Simulation summary

Ni7GaP2 (I4/mmm), (100) surface, 7.2 Å film / r²SCAN / work function 4.69 eV
(110) tetragonal Ca2YZn3 surface (P4/mmm, No. 123), 10.1 Å thick / LDA / work function 3.41 eV
(110) cubic MgRuIrGe surface (F-43m, No. 216), 8.5 Å thick / r²SCAN / work function 4.44 eV
Sr2PtIn6 (P-3m1), (10-10) surface, 11.2 Å film / SCAN+rVV10 / work function 3.14 eV
(100) orthorhombic LaGa2Al4 surface (Cmmm, No. 65), 4.2 Å thick / HSE06 / work function 3.99 eV
(100) tetragonal WCo2Ni surface (I4/mmm, No. 139), 3.6 Å thick / r2SCAN+rVV10 / work function 4.99 eV
ScZr4N5, film, in (110) orientation,, approx. thickness: 10 Å, orientation: {210} (parent cubic basis), substitution: P for outermost N / BEEF-vdW / work function 4.59 eV
(11-20) rhombohedral LaNi2Ga surface (R-3m, No. 166), 12.4 Å thick / r²SCAN / work function 3.52 eV
Zr2Sn (I4/mcm), (101) surface, 10.9 Å film / v2-sregTM / work function 3.68 eV
(10-10) hexagonal Mg3Ir2PdIn3 surface (P-62m, No. 189), 6.6 Å thick / r²SCAN / work function 4.15 eV
Ag7In3 (C2/m), (100) surface, 14.6 Å film / WC / work function 4.04 eV
(001) orthorhombic LaZrCu surface (Cmcm, No. 63), 4.9 Å thick / r2SCAN+D3(BJ) / work function 3.04 eV
(100) tetragonal MgIrZn2 surface (I4/mmm, No. 139), 5.7 Å thick / r²SCAN / work function 4.43 eV
(11-20) rhombohedral BaPtZnIn surface (R3m, No. 160), 6.7 Å thick / HISS+SOC / work function 2.89 eV
(10-10) rhombohedral SrNiCu2 surface (R-3m, No. 166), 5.9 Å thick / r²SCAN / work function 3.44 eV
(110) tetragonal Y3Pd2Al surface (P4/mmm, No. 123), 7.3 Å thick / PBEsol / work function 3.45 eV